1. Rb2Li2ThTe4 (space group No. 12): r2SCAN+rVV10 stiffness coefficient c44 10.3 GPa, stiffness coefficient c55 13.7 GPa, stiffness coefficient c66 17.7 GPa, stiffness coefficient c15 0.5 GPa, stiffness coefficient c25 -0.3 GPa, stiffness coefficient c35 1.3 GPa
2. SrV2O5 (space group Pmmn): r2SCAN+U stiffness coefficient c44 42.2 GPa, stiffness coefficient c55 54.0 GPa, stiffness coefficient c66 89.3 GPa